Calculated properties

Bi2ZnTiO6 [I4mm, No. 107] / r2SCAN / volume per atom: 13.3 Å³/atom
La2CoIr4P3 [P-4m2] / r2SCAN / volume per atom: 17.0 Å³/atom
CsK(H6TeO6)(SO4) [P2_1/c, No. 14] / r2SCAN / volume per atom: 12.6 Å³/atom
La2Rh4PtSb3 [P-4m2, No. 115] / r2SCAN / volume per atom: 20.9 Å³/atom
CeZnIn [P63/mmc] / r2SCAN / volume per atom: 24.9 Å³/atom
HfZr3Bi2Sb2 [P3m1] / r²SCAN+rVV10 / volume per atom: 25.3 Å³/atom
CaMg2Ag2Sn2 [R-3m, No. 166] / r2SCAN / volume per atom: 23.1 Å³/atom
AgHf4S8 [F-43m] / r2SCAN / volume per atom: 22.5 Å³/atom
Li4GdUO6 [C2, No. 5] / r²SCAN+U / volume per atom: 11.7 Å³/atom
La4RuSeS2 [P2/m, No. 10] / r²SCAN+rVV10 / volume per atom: 26.8 Å³/atom
RbFeNbS3 [P21/m] / r2SCAN / volume per atom: 21.9 Å³/atom
Ba2Mg12Pt7 [P-6, No. 174] / r2SCAN / volume per atom: 20.6 Å³/atom
SrCaCdAs2 [Cmc2_1, No. 36] / r²SCAN+rVV10 / volume per atom: 26.3 Å³/atom
C14H8N2O4 [Pc] / r²SCAN+rVV10 / volume per atom: 9.9 Å³/atom
RbTlOsF6 [P312, No. 149] / r2SCAN / volume per atom: 20.7 Å³/atom
RbNiPuBr6 [P-31c, No. 163] / r²SCAN+U / volume per atom: 36.9 Å³/atom